Calculated properties

| formula | symmetry | case | theory | remark | result |
|---|---|---|---|---|---|
| Pt2CoFe | F-43m | - | DFT (r2SCAN) | - | N(E) within ~0.2 eV of E_F 0.790 states/eV per atom; average Fermi velocity 3.766 10⁵ m/s; spin polarization near the Fermi level -58.69 %; maximum local spin moment 3.292 μ_B |
| TaHfC2 | R-3m | - | DFT-PBEsol | - | N(E) within ~0.2 eV of E_F 0.278 states/eV per atom; average Fermi velocity 7.466 10⁵ m/s |
| ZrPbSr2O6 | Fm-3m | under an applied pressure of 5 GPa | DFT-PBEsol | - | lowest zone-centre optic mode frequency (negative when imaginary) -201.5 cm-1 |
| ordered Sn0.75Ge0.25S2 | - | 2D sheet, +2% uniaxial strain along the shortest lattice vector | DFT-PBE | doubtful | harmonic mean of the directional hole effective masses 0.728 m_e |
| Cs2SeBr6 | Fm-3m | -2.4% uniaxial strain along [111] | DFT-PBEsol | - | ΔE vs. the undeformed cell 1.372 meV/atom; σ_uniaxial (tensile > 0) -0.526 GPa |
| Mo6C5 | C2/m | - | PET-OMat-S (machine-learned potential) | - | polycrystalline shear modulus in the Voigt-Reuss-Hill approximation 134.4 GPa; Hill Young's modulus E_H 352.9 GPa; Poisson's ratio from the Hill-averaged bulk and shear moduli 0.313; aggregate compressional wave velocity V_P 7.492 km/s; transverse sound velocity v_t of the polycrystalline aggregate 3.910 km/s; θ_D^el 587.1 K |
| NiCoSi | F-43m | constrained to the PtNiSi lattice | DFT-PBE | - | N(E) within ~0.2 eV of E_F 1.733 states/eV per atom; average Fermi velocity 1.784 10⁵ m/s; spin polarization near the Fermi level -69.22 %; maximum local spin moment 1.581 μ_B |
| CsBiF6 | R-3 | +1% biaxial strain in the (0001) plane, other dimensions held | DFT-PBE | without LO-TO splitting | highest-frequency Γ mode without LO–TO splitting 510 cm-1 |
| ordered In0.4Al0.6P0.4As0.6 | R3m | -0.5% biaxial strain parallel to (11-20) | RPBE | - | atomic volume 25.4 Å^3/atom |
| ordered Sn0.75Si0.25O2 | P2 | - | rigid-ion Morse (force field) | - | atomic volume 10.9 Å^3/atom |
| MgZnSe2 | P3m1 | +1% uniaxial strain along [1-100] | PBEsol+U | - | static dielectric constant ε_0 8.8 |
| Cd3SSe2 | P-3m1 | - | MS2 | doubtful | N(E) within ~0.2 eV of E_F 0.054 states/eV per atom |